With HISS, we obtain for the (11-20) surface of Mn4AlC2As (space group P-6m2) (4.4 Å film) a net magnetization of 1.61 μ_B/atom. Calculations on Ta5NbW6 (space group Immm) with PET-MAD-S 1.6 (machine-learned potential) yield a formation energy per atom of -0.07 eV atom⁻¹. Calculations on a silicon atom occupying a carbon lattice site in Nb<sub>2</sub>TiC<sub>2</sub> (space group C2/c) (1 in 12) with r²SCAN yield an a-axis lattice constant of 5.464 Å, a b-axis length of 9.462 Å, a c of 5.459 Å, an average of the 6 shortest interatomic distances from the doping site of 2.374 Å and a change in average atomic volume of 3.380 %. With PBEsol, we obtain for Al<sub>3</sub>CoLa<sub>3</sub>Si<sub>2</sub> (space group P-62m) a formation energy per atom of -0.60 eV atom⁻¹.